DFT results

Within r²SCAN, VTiO₄ (010) (P2₁/m) (11.0 Å film) is found to have an electron affinity χ of 5.0 eV.

Within rMS-RPBEl, Ge-site Pb (4-fold site) in PtCa₂Ge₂ (C2/m) (1 in 12) is found to have an average DOS within approximately ±0.4 eV of the Fermi level of 0.412 states/eV per atom.

Rh2NiInB (P4/mmm) was studied in TM, where its volume equals 13 Å³/atom.

Within HSE12s, the (010) surface of Ti3Ir2CuGaAl2 (Amm2) (12.4 Å film) (remark: doubtful: it includes the strain energy of another functional's geometry) is found to have a surface energy of 2.6 J/m^2.

Sn₃TiS₇Se (R3m) was studied in HSE03, where its calculated max. energy gap near E_F equals 1.026 eV and its calculated energy gap between occupied and unoccupied states equals 1.026 eV.

Within r2SCAN+rVV10, Ni-site Mg in cubic strontium nickelate (1 in 8) (remark: doubtful) is found to have an average DOS within approximately ±0.4 eV of the Fermi level of 0.787 states/eV per atom, a spin polarisation in the vicinity of the Fermi level of 8.28 %, a M_tot per cell of 2.131 Bohr magnetons and a maximum atom-resolved spin moment of 0.737 Bohr magnetons.

Within HSE06+D3(BJ), Hf2ZrVSe8 (P2/m) is found to have a maximum atom-resolved spin moment of 1.741 Bohr magnetons.

Sc-site W (9-fold site) in SnRu₅Sc₆ (C2/m) (1 in 12) was studied in r²SCAN, where its average DOS within approximately ±0.4 eV of the Fermi level equals 0.395 states/eV per atom.

Within r2SCAN+rVV10, PdPtFeV (100) (I4̄m2) (3.8 Å film) is found to have an average DOS within approximately ±0.2 eV of the Fermi level of 0.824 states/eV per atom, a spin polarisation in the vicinity of the Fermi level of -3.38 % and a maximum atom-resolved spin moment of 3.330 Bohr magnetons.

Within r²SCAN, the (100) surface of Pd8SnAs2 (P-1) (4.5 Å film) is found to have an E_vac − E_F of 4.7 eV.

A sheet of SnZrTe₄ (Cmc2₁) (2 layers) was studied in HSE06+D3(BJ), where its calculated direct gap E_g,dir equals 1.000 eV.

Within PBEsol, Al-site B in Al₂InSc₃N₆ (Pmmm) (1 in 8) is found to have a calculated max. energy gap near E_F of 0.782 eV and a calculated energy gap between occupied and unoccupied states of 0.782 eV.